First-principles data

α-Al2O3, Ta in an interstitial position, charge +3, atom: Al with 3 O at 1.76 Å, 2.5 Å from the defect / HSE06 ΔSCF on r2SCAN geometries (remark: such values missed their lab check, which had only other elements) / Al 2p XPS chemical shift relative to the defect-free host: -0.39 eV
wurtzite AlN (P63mc), Si on N's site, charge -1, atom: Al with 3 N at 1.89 to 1.90 Å and 1 Si at 2.19 Å, 2.2 Å from the defect / PBEsol ΔSCF on r2SCAN geometries (remark: such values missed their lab check, which had only other elements) / Al 2p XPS chemical shift relative to the defect-free host: -1.44 eV